Computed values

Compound  Symmetry  System  Method  Result
tetragonal SnPdAg2  P4/mmm  -  PBEsol  density of states within about 0.4 eV of the Fermi energy 0.392 states/eV per atom; ω_max(Γ) of the simulation cell 182.6 1/cm
RhSbSe  P213  -  GW (G0W0 from r2SCAN)  calculated band gap 1.4 eV
YMnRuGe2  F222  -  r2SCAN+rVV10  magnetic moment per atom 0.6 μB per atom
rhombohedral Al2PtCa  R3m  at the lattice parameters of BaPtAl2  PBEsol  phonon contribution to the basal-plane electrical resistivity at 300 K 19.05 μΩ·cm; 300 K lattice-scattering resistivity along c 38.17 μΩ·cm; dimensionless electron–phonon coupling λ_el-ph 0.551; mean free path l_e of conduction electrons at 300 K 7.033 nm
trigonal ordered Ti0.5Zr0.5S0.5Se1.5  P3m1  -  HSE06+D3(BJ)  elastic modulus C44 9.05 GPa; isotropic Poisson ratio (VRH) 0.286
CaAg4P2  Cmmm  at 2.5 GPa  PBEsol  lowest zone-center optical phonon frequency (negative if imaginary) 80.08 1/cm
cubic AuZrCaLi  F-43m  -  PBEsol  lowest zone-center optical phonon frequency (negative if imaginary) 82.88 1/cm
cubic AlOs3  Fm-3m  -  PBEsol+SOC  density of states within about 0.2 eV of the Fermi energy 0.993 states/eV per atom